Simulation summary

Calculations on Ho2Rh6B in Fm-3m with r2SCAN with the coupling to phonons yield a Sommerfeld coefficient γ in r2SCAN, with any correction for spin-orbit coupling of 16.08 mJ/(mol K²).
Calculations on Ag₂Br₃ in R3̄c, no. 167 with r2SCAN+rVV10 yield an energy of formation of -0.35 eV per atom.